DFT results

Crystal  Case  Theory  Remark  κ_lat at 300 K with boundary scattering (L = 20 nm) [W/(m·K)]  κ_lat at 300 K with boundary scattering (L = 100 nm) [W/(m·K)]  κ_lat at 300 K with boundary scattering (L = 1000 nm) [W/(m·K)]
sapphire (Al2O3)  Nb(Al), charge -1, 3 unpaired electrons, no free-carrier scattering, 1e20 defects/cm³, averaged over directions  HSE06 (partly with r2SCAN force constants) + T-matrix and Boltzmann transport  the same calculation in r2SCAN missed its lab check on dopants that give free carriers; the defect's scattering is probably a little low; leaves out scattering by the defect's spin or reorientation  10.4  15.8  22.6